* CrNi5Ir2 (space group Pbam): r2SCAN g(EF) 1.08 per eV per atom
* MgTi4S8 (space group R-3m): r2SCAN g(EF) 0.41 per eV per atom
* SrAu2InAl (space group P4/nmm): r2SCAN g(EF) 0.43 per eV per atom
* Sr2Pt3Al5 (space group Ibam): r2SCAN g(EF) 0.38 per eV per atom